Within r²SCAN, YHfPt (space group P4/nmm, tetragonal) is found to have an average atomic basin volume of yttrium from Bader analysis of 18.4 Å³, an average atomic basin volume of hafnium from Bader analysis of 15.4 Å³ and an average atomic basin volume of platinum from Bader analysis of 37.6 Å³.